{"compound": "In5Cu", "space_group": "P-3m1", "method": "r²SCAN+SOC", "ΔEf [eV/atom]": 0.1}
{"compound": "VGa3", "space_group": "I4/mmm", "method": "SevenNet-0 (machine-learned potential)", "VRH shear modulus G [GPa]": 19.25, "VRH Young's modulus [GPa]": 54.70, "elastic tensor component C11 [GPa]": 131.0, "elastic tensor component C12 [GPa]": 127.4, "elastic tensor component C13 [GPa]": 86.32, "elastic tensor component C33 [GPa]": 171.9}